Simulation summary

Zn2MgS3 (Cmc2_1) by r²SCANh -> energy of formation -1.24 eV per atom
Fe5GaAl4 (Pmmm) by r2SCAN -> bulk modulus 138 GPa